First-principles data

Sc₄Ga₃N₇ [Cm], on the lattice of Sc4In3N7 / DFT-PBEsol / mean nearest-neighbor separation 2.127 Å / ⟨d⟩ from the Ga site to its 6 NNs 2.272 Å
CaZrNi₄Ge₄ [C2/m], +1% biaxial strain in the (100) plane, other dimensions held / DFT-PBEsol / mean nearest-neighbor separation 2.455 Å / shortest Ge–neighbor distance in the first coordination shell 2.292 Å / distance from germanium to the furthest atom in its first coordination sphere 2.483 Å
Pt₂CuAl [P4/mmm], +1% biaxial strain in the (100) plane, other dimensions held / DFT-PBE / mean nearest-neighbor separation 2.679 Å / shortest Al–neighbor distance in the first coordination shell 2.679 Å / distance from aluminum to the furthest atom in its first coordination sphere 2.841 Å
Pd₂Pt₂GeSi₃ [Pm], on the lattice of Ni2Pt2GeSi3 / DFT-PBE / mean nearest-neighbor separation 2.411 Å / ⟨d⟩ from the Pd site to its 10 NNs 2.626 Å
HfPt₂S₆ [C2/m], on the lattice of HfPt2Se6 / PBE+D3(BJ) / mean nearest-neighbor separation 2.438 Å / ⟨d⟩ from the S site to its 3 NNs 2.482 Å
Sc2InGaO6 [R3], +3% shear strain between [0001] and [11-20] / DFT-PBEsol / mean nearest-neighbor separation 2.011 Å / shortest O–neighbor distance in the first coordination shell 1.945 Å / distance from oxygen to the furthest atom in its first coordination sphere 2.280 Å
TiSeTe, 2D slab / DFT-PBEsol / mean nearest-neighbor separation 2.614 Å / thickness d from the bottommost to the topmost atom 3.389 Å / lattice parameter along the a axis 3.542 Å / ⟨d⟩ from the Ti site to its 6 NNs 2.661 Å
HfTi₂Nb₃N₆ [C2/m], +2% uniaxial strain along [001], other dimensions held / DFT-PBEsol / mean nearest-neighbor separation 2.137 Å / shortest Nb–neighbor distance in the first coordination shell 2.145 Å / distance from niobium to the furthest atom in its first coordination sphere 2.262 Å
Sb₄GaVO₁₀ [Cm], -2.4% biaxial strain in the (001) plane, other dimensions held / DFT-PBE / mean nearest-neighbor separation 1.901 Å / shortest V–neighbor distance in the first coordination shell 1.718 Å / distance from vanadium to the furthest atom in its first coordination sphere 1.730 Å
NaAg₂PS₄ [I4̄2m], -3.6% uniaxial strain along [001], other dimensions held / DFT (LDA) / mean nearest-neighbor separation 2.227 Å / shortest S–neighbor distance in the first coordination shell 2.042 Å / distance from sulfur to the furthest atom in its first coordination sphere 2.042 Å
magnesium metagermanate (MgGeO₃) [Cm], on the lattice of MgSiO3 / DFT-PBE / mean nearest-neighbor separation 1.817 Å / average distance from the Ge site to its first coordination shell 1.835 Å
Mg2Hg3Te5 [Imm2], +1.5% shear strain between [100] and [010] / DFT-PBEsol / mean nearest-neighbor separation 2.798 Å / shortest Te–neighbor distance in the first coordination shell 2.786 Å / distance from tellurium to the furthest atom in its first coordination sphere 2.827 Å